* amorphous oxide with a metal composition of In:Ga:Zn = 2:1:3, O atom (neighbours In at 2.11 Å (which has 5 O), In at 2.17 Å (6 O), In at 2.17 Å (6 O), In at 2.22 Å (6 O)), quenched, defect-free, sample ID 7, 1 eV broadening applied, energy calibrant: measured ZnO peak: r2SCAN with a full core hole (remark: such values missed their lab check; a learned potential made the glass) onset energy of the oxygen K-edge NEXAFS spectrum at the 0.25 Mb level 531.72 eV, center of mass of the O K-edge XAS spectrum between 528 and 548 eV 538.36 eV, E_peak (O K-edge XAS, peak 1 of 3) 533.4 eV, O K-edge XAS peak position (peak 2 of 3) 536.3 eV, energy position of peak 3 of 3 in the O K-edge absorption spectrum 539.1 eV
* amorphous ternary oxide containing indium and gallium in a mole ratio of 1 to 5, O atom (of a hydroxyl; neighbours Ga at 1.83 Å (which has 4 O), Ga at 2.07 Å (5 O); H at 0.983 Å; 0.98 Å from the defect) at interstitial H (charge +1; as a hydroxyl; nearest metals Ga at 2.3 Å, Ga at 2.6 Å, Ga at 2.6 Å, Ga at 2.7 Å and Ga at 2.9 Å), 1 eV broadening, energies calibrated against the measured ZnO peak: r2SCAN with half a core hole (remark: such values missed their lab check; a learned potential made the glass) onset energy of the oxygen K-edge NEXAFS spectrum at the 0.25 Mb level 534.09 eV, center of mass of the O K-edge XAS spectrum between 528 and 548 eV 540.65 eV, E_peak (O K-edge XAS, peak 1 of 2) 540.4 eV, O K-edge XAS peak position (peak 2 of 2) 541.9 eV